{"formula": "arsenic–lead neutral-atom pair in isolation", "case": "lowest electronic state found, classical scattering by the repulsive part of the potential, by centre-of-mass energy", "xc": "scalar-relativistic MP2", "remark": "not checked against measurements", "σm at 100 eV [Å²]": 5.00, "σm at 300 eV [Å²]": 3.26}
{"formula": "nickel–niobium neutral-atom pair in isolation", "case": "lowest electronic state found, classical scattering by the repulsive part of the potential, by centre-of-mass energy", "xc": "scalar-relativistic MP2", "remark": "not checked against measurements; less sure, as one determinant describes the pair poorly; far from CCSD(T), as second order isn't enough", "σm at 100 eV [Å²]": 3.65, "σm at 300 eV [Å²]": 2.37, "σm at 1000 eV [Å²]": 1.37, "σm at 3000 eV [Å²]": 0.731}
{"formula": "nitrogen–lanthanum neutral-atom pair in isolation", "case": "lowest electronic state found, classical scattering by the repulsive part of the potential, by centre-of-mass energy", "xc": "scalar-relativistic r2SCAN", "remark": "not checked against measurements", "σm at 100 eV [Å²]": 2.96, "σm at 300 eV [Å²]": 1.80, "σm at 1000 eV [Å²]": 0.868, "σm at 3000 eV [Å²]": 0.393}
{"formula": "beryllium–rubidium neutral-atom pair in isolation", "case": "lowest electronic state found, classical scattering by the repulsive part of the potential, by centre-of-mass energy", "xc": "scalar-relativistic MP2", "remark": "not checked against measurements", "σm at 100 eV [Å²]": 2.44, "σm at 300 eV [Å²]": 1.21, "σm at 1000 eV [Å²]": 0.507, "σm at 3000 eV [Å²]": 0.193}
{"formula": "silver–iridium neutral-atom pair in isolation", "case": "lowest electronic state found, classical scattering by the repulsive part of the potential, by centre-of-mass energy", "xc": "scalar-relativistic r2SCAN", "remark": "not checked against measurements", "σm at 100 eV [Å²]": 5.29, "σm at 300 eV [Å²]": 3.48, "σm at 1000 eV [Å²]": 2.05, "σm at 3000 eV [Å²]": 1.17}
{"formula": "an isolated pair of neutral Be and W atoms", "case": "lowest electronic state found, classical scattering by the repulsive part of the potential, by centre-of-mass energy", "xc": "scalar-relativistic MP2", "remark": "not checked against measurements", "σm at 100 eV [Å²]": 2.34, "σm at 300 eV [Å²]": 1.32, "σm at 1000 eV [Å²]": 0.619, "σm at 3000 eV [Å²]": 0.273}
{"formula": "oxygen–palladium neutral-atom pair in isolation", "case": "lowest electronic state found, classical scattering by the repulsive part of the potential, by centre-of-mass energy", "xc": "scalar-relativistic CCSD(T)", "remark": "not checked against measurements", "σm at 100 eV [Å²]": 2.63, "σm at 300 eV [Å²]": 1.59, "σm at 1000 eV [Å²]": 0.827}
{"formula": "cadmium–tantalum neutral-atom pair in isolation", "case": "lowest electronic state found, classical scattering by the repulsive part of the potential, by centre-of-mass energy", "xc": "scalar-relativistic ωB97M-V", "remark": "not checked against measurements", "σm at 100 eV [Å²]": 5.31, "σm at 300 eV [Å²]": 3.43, "σm at 1000 eV [Å²]": 2.00, "σm at 3000 eV [Å²]": 1.13}